Simulation summary

Within r2SCAN (CP2K, on a learned potential's structure, mesh ang: 28, transmission mesh ang: 130), a Σ9(221) boundary in copper with oxygen occupying interstice 2 in a simulation cell 2 times the base size is found to have a specific GB resistivity γ of 0.542 fΩ m².
Within LDA (CP2K, unrelaxed, basis: double-ζ polarised, mesh ang: 28, reach ang: 12, transmission mesh ang: 130), the Ru(202̄1) GB is found to have a specific GB resistivity γ of 0.477 fΩ m².
the Ru (101̄1) grain boundary with substitutional C at the loose site in a 2-fold supercell was studied in r2SCAN (CP2K, on a learned potential's structure, mesh ang: 28, transmission mesh ang: 130), where its specific GB resistivity γ equals 0.748 fΩ m².
Within r2SCAN (CP2K, on a learned potential's structure, transmission mesh ang: 130), a (11-22) grain boundary in Ru with O in hole 1 is found to have a specific GB resistivity γ of 0.506 fΩ m².
a Σ3 CSL twist boundary on the (110) plane of Cu was studied in r2SCAN (our DFT code, on a learned potential's structure, mesh ang: 28, transmission mesh ang: 130), where its specific GB resistivity γ equals 0.122 fΩ m².
Within LDA (SIESTA, on a learned potential's structure, basis: double-ζ polarised, mesh ang: 28, transmission mesh ang: 130), the Cu Σ19(331) GB with interstitial S at site 1 is found to have a specific GB resistivity γ of 0.866 fΩ m².
Within LDA (CP2K, unrelaxed, basis: double-ζ polarised, f shell: True, mesh ang: 28, reach ang: 12, transmission mesh ang: 130), the Mo Σ3(111) grain boundary is found to have a specific GB resistivity γ of 0.801 fΩ m².